Calculated properties

A sheet of B₂CSe was studied in r2SCAN+rVV10, where its directionally averaged hole effective mass (harmonic mean) equals 0.235 m_e.
Within rev-vdW-DF2, a sheet of Sb4Se3Te3 (P2/m) (1 layer) (remark: doubtful: the gap is so narrow that the bands may be inverted) is found to have a directionally averaged hole effective mass (harmonic mean) of 0.203 m_e.
K₂SiO₃ (Cmcm, No. 63) was studied in DFT-PBEsol (remark: doubtful), where its directionally averaged hole effective mass (harmonic mean) equals 1.580 m_e.
Within DFT-PBE, ordered In₀.₅Al₁.₅O₃ (R3, No. 146) is found to have a directionally averaged hole effective mass (harmonic mean) of 2.255 m_e, a shear modulus (VRH average) of 108.4 GPa, a VRH-averaged elastic modulus E of 275.4 GPa, a stiffness matrix element C11 of 384.7 GPa, a stiffness matrix element C12 of 151.0 GPa and a stiffness matrix element C13 of 99.64 GPa.